First-principles data

At the LDA+U level, manganese(II) niobate (MnNb2O6) [P42/mnm] shows a maximum local spin moment of 4.485 μB.
According to r2SCAN, In3PAs2 [Imm2] has an E_f of -0.4 eV/atom.
At the revPBE level, V3PdCu3In [P4mm] shows a density of states within about 0.2 eV of the Fermi energy of 0.841 states/eV per atom.
According to PBEsol, CSi7 [Cm] ((001) biaxial strain, ε = -1.5%) has a volume of 17 Å³ per atom.